First-principles data

With LAK, we obtain for CoFeLa2Si2 (P-4m2, no. 115) a theoretical band gap of 0.00 eV.